Simulation summary

Zr$_{2}$WNb$_{2}$C$_{5}$ [No. 166]
functional: BEEF-vdW
remark: doubtful: it includes the strain energy of another functional's geometry
E$_{form}$: -0.6 eV atom⁻¹

PbSrSbBr [No. 160]
functional: SCAN
remark: doubtful: it includes the strain energy of another functional's geometry
E$_{form}$: -1.2 eV atom⁻¹

V$_{2}$Ni$_{3}$Zn [No. 123]
functional: r²SCAN
E$_{form}$: -0.2 eV atom⁻¹

ordered Ti$_{2}$Zn$_{0.5}$Cd$_{0.5}$ [No. 59]
functional: GGA-PBEsol
E$_{form}$: -0.1 eV atom⁻¹